Calculated properties

- TaNbO5 (Pmc21): DFT-r2SCAN computed band gap 3.24 eV
- GaTe, 2D sheet: PBE+D3 CBM depth below vacuum 3.67 eV
- ordered In0.5Al0.5P0.5As0.5 (P3m1): DFT-PBE K_0 63 GPa
- Ag, film with its surfaces parallel to the (0001) planes, thickness ≈ 10 Å, Al substituted for the outermost Ag: DFT-PBEsol avg. NN distance r_NN 2.805 Å, thickness t measured between outermost atomic centres 6.940 Å, shortest interatomic distance between a substituted site and the remainder of the film 2.805 Å
- WC-type NbN, C_N center, 1/18 substitution: DFT-PBEsol substitution energy E_sub 1.87 eV
- BaSi2 (11-20) surface (P6/mmm), film thickness 4.1 Å: DFT-PBEsol surface formation energy 0.67 J/m2
- Sn2PbSi (11-20) surface (R3m), film thickness 6.7 Å: DFT-r2SCAN surface formation energy 0.69 J/m2
- Al4P3N (P-43m), Se_P center, 1/12 substitution: DFT (LDA) (remark: doubtful) net spin magnetic moment per cell 0.045 Bohr magnetons, largest single-site spin moment (m_max) 0.002 Bohr magnetons
- In2GaTe4 (P3m1): PBE+D3(BJ) volume per atom 33.0 Å3/atom
- PtPdSe4 (P2/m), neutral H interstitial, 24-atom cell, from the pure elements: optB88-vdW (remark: doubtful: it includes the strain energy of another functional's geometry) formation energy 0.72 eV
- HfPtBi (110) surface (I4mm), film thickness 12.1 Å: SevenNet-0 (machine-learned potential) surface formation energy 0.73 J/m2
- ordered ZnS0.5Se0.5 (P3m1): DFT (LDA) computed direct band gap 1.469 eV